Computed values

[PBEsol+DMFT] W4Rh (space group R-3m), keeping the Nb4Rh lattice: largest screened d-shell local moment in the paramagnetic phase = 0.173 Bohr magnetons, largest unscreened (instantaneous) d-shell local moment = 1.311 Bohr magnetons, m*/m_band = 1.064
[PBEsol+DMFT] NbNi (space group Pmma): largest screened d-shell local moment in the paramagnetic phase = 0.168 Bohr magnetons, largest unscreened (instantaneous) d-shell local moment = 1.758 Bohr magnetons, m*/m_band = 1.281
[PBEsol+DMFT] NbSnS2Se2 (space group P-6m2), at 2 gigapascals: largest screened d-shell local moment in the paramagnetic phase = 0.257 Bohr magnetons, largest unscreened (instantaneous) d-shell local moment = 1.699 Bohr magnetons, m*/m_band = 1.133
[PBEsol+DMFT] CaLaRu2Sn2 (space group P4mm): largest screened d-shell local moment in the paramagnetic phase = 0.078 Bohr magnetons, largest unscreened (instantaneous) d-shell local moment = 1.452 Bohr magnetons, m*/m_band = 1.079
[PBEsol+DMFT] CrMn2Ni (space group Fm-3m), +3.6% isotropic strain within the (001) plane: largest screened d-shell local moment in the paramagnetic phase = 2.039 Bohr magnetons, largest unscreened (instantaneous) d-shell local moment = 2.769 Bohr magnetons
[PBEsol+DMFT] Ba2CoZnO2Se2 (space group P3m1), on the lattice of Sr2CoZnO2Se2: largest screened d-shell local moment in the paramagnetic phase = 2.799 Bohr magnetons, largest unscreened (instantaneous) d-shell local moment = 2.840 Bohr magnetons
[PBEsol+DMFT] Ru2CO (space group I41/amd): largest screened d-shell local moment in the paramagnetic phase = 0.210 Bohr magnetons, largest unscreened (instantaneous) d-shell local moment = 1.511 Bohr magnetons, m*/m_band = 1.279
[PBEsol+DMFT] Rh2InSn3 (space group Fmm2): largest screened d-shell local moment in the paramagnetic phase = 0.044 Bohr magnetons, largest unscreened (instantaneous) d-shell local moment = 1.151 Bohr magnetons, m*/m_band = 1.051
[PBEsol+DMFT] W2Mo2S7Se (space group P3m1), +0.75% isotropic strain within the (0001) plane: largest screened d-shell local moment in the paramagnetic phase = 0.000 Bohr magnetons, largest unscreened (instantaneous) d-shell local moment = 1.736 Bohr magnetons
[PBEsol+DMFT] CoCuPd8 (space group Cmmm), at 9 gigapascals: largest screened d-shell local moment in the paramagnetic phase = 1.908 Bohr magnetons, largest unscreened (instantaneous) d-shell local moment = 2.020 Bohr magnetons
[PBEsol+DMFT] FeSi2 (space group Fm-3m), -1% biaxial strain in the (111) plane: largest screened d-shell local moment in the paramagnetic phase = 0.284 Bohr magnetons, largest unscreened (instantaneous) d-shell local moment = 1.595 Bohr magnetons, m*/m_band = 1.326
[PBEsol+DMFT] MnNi5P (space group P4/mmm): largest screened d-shell local moment in the paramagnetic phase = 3.584 Bohr magnetons, largest unscreened (instantaneous) d-shell local moment = 3.735 Bohr magnetons
[PBEsol+DMFT] TiFeCoGa (space group F-43m): largest screened d-shell local moment in the paramagnetic phase = 0.123 Bohr magnetons, largest unscreened (instantaneous) d-shell local moment = 1.665 Bohr magnetons, m*/m_band = 1.437
[PBEsol+DMFT] TiAuZnGa (space group Pmmm): largest screened d-shell local moment in the paramagnetic phase = 0.234 Bohr magnetons, largest unscreened (instantaneous) d-shell local moment = 1.700 Bohr magnetons, m*/m_band = 1.204
[PBEsol+DMFT] Hg2MnZnS2Se2 (space group P1): largest screened d-shell local moment in the paramagnetic phase = 4.791 Bohr magnetons, largest unscreened (instantaneous) d-shell local moment = 4.813 Bohr magnetons
[PBEsol+DMFT] Ta2Nb2Ru (space group I4/mmm): largest screened d-shell local moment in the paramagnetic phase = 0.076 Bohr magnetons, largest unscreened (instantaneous) d-shell local moment = 1.718 Bohr magnetons, m*/m_band = 1.069
[PBEsol+DMFT] CrIr3 (space group Pm-3m), +2% [111] uniaxial strain: largest screened d-shell local moment in the paramagnetic phase = 1.163 Bohr magnetons, largest unscreened (instantaneous) d-shell local moment = 2.350 Bohr magnetons, m*/m_band = 1.867
[PBEsol+DMFT] TiPtPd2 (space group P4/mmm): largest screened d-shell local moment in the paramagnetic phase = 0.124 Bohr magnetons, largest unscreened (instantaneous) d-shell local moment = 1.581 Bohr magnetons, m*/m_band = 1.167
[PBEsol+DMFT] RhSn2 (space group I4/mcm), -1% isotropic strain within the (001) plane: largest screened d-shell local moment in the paramagnetic phase = 0.054 Bohr magnetons, largest unscreened (instantaneous) d-shell local moment = 1.149 Bohr magnetons, m*/m_band = 1.057
[PBEsol+DMFT] W2Ni4Al3Ge3 (space group I4/mmm): largest screened d-shell local moment in the paramagnetic phase = 0.028 Bohr magnetons, largest unscreened (instantaneous) d-shell local moment = 0.940 Bohr magnetons, m*/m_band = 1.066
[PBEsol+DMFT] VAu (space group P4/nmm), at 16 GPa: largest screened d-shell local moment in the paramagnetic phase = 0.589 Bohr magnetons, largest unscreened (instantaneous) d-shell local moment = 1.982 Bohr magnetons, m*/m_band = 1.571
[PBEsol+DMFT] YNiSb (space group P63/mmc): largest screened d-shell local moment in the paramagnetic phase = 0.029 Bohr magnetons, largest unscreened (instantaneous) d-shell local moment = 0.943 Bohr magnetons, m*/m_band = 1.080
[PBEsol+DMFT] delta′-NbN (space group P63/mmc), +0.75% uniaxial strain along [1-100]: largest screened d-shell local moment in the paramagnetic phase = 0.032 Bohr magnetons, largest unscreened (instantaneous) d-shell local moment = 1.566 Bohr magnetons, m*/m_band = 1.075
[PBEsol+DMFT] LaRh2NiB (space group P4/mmm): largest screened d-shell local moment in the paramagnetic phase = 0.000 Bohr magnetons, largest unscreened (instantaneous) d-shell local moment = 1.204 Bohr magnetons, m*/m_band = 1.125
[PBEsol+DMFT] YNbS4 (space group I41/a): largest screened d-shell local moment in the paramagnetic phase = 0.000 Bohr magnetons, largest unscreened (instantaneous) d-shell local moment = 1.641 Bohr magnetons
[PBEsol+DMFT] NbAs (niobium monoarsenide) (space group I41md): largest screened d-shell local moment in the paramagnetic phase = 0.051 Bohr magnetons, largest unscreened (instantaneous) d-shell local moment = 1.731 Bohr magnetons, m*/m_band = 1.093
[PBEsol+DMFT] LiLuNiSn (space group F-43m): largest screened d-shell local moment in the paramagnetic phase = 0.004 Bohr magnetons, largest unscreened (instantaneous) d-shell local moment = 0.982 Bohr magnetons
[PBEsol+DMFT] Ag2Ru5 (space group I4/mmm): largest screened d-shell local moment in the paramagnetic phase = 0.202 Bohr magnetons, largest unscreened (instantaneous) d-shell local moment = 1.597 Bohr magnetons, m*/m_band = 1.226
[PBEsol+DMFT] Mn2CoZn (space group P4mm): largest screened d-shell local moment in the paramagnetic phase = 3.507 Bohr magnetons, largest unscreened (instantaneous) d-shell local moment = 3.652 Bohr magnetons
[PBEsol+DMFT] LaCoAgSi2 (space group F222): largest screened d-shell local moment in the paramagnetic phase = 0.942 Bohr magnetons, largest unscreened (instantaneous) d-shell local moment = 1.590 Bohr magnetons, m*/m_band = 2.325
[PBEsol+DMFT] Fe2Ni2Al (space group R-3m): largest screened d-shell local moment in the paramagnetic phase = 2.208 Bohr magnetons, largest unscreened (instantaneous) d-shell local moment = 2.535 Bohr magnetons
[PBEsol+DMFT] 2H-molybdenum(IV) telluride, -1% [1-100] uniaxial strain: largest screened d-shell local moment in the paramagnetic phase = 0.000 Bohr magnetons, largest unscreened (instantaneous) d-shell local moment = 1.783 Bohr magnetons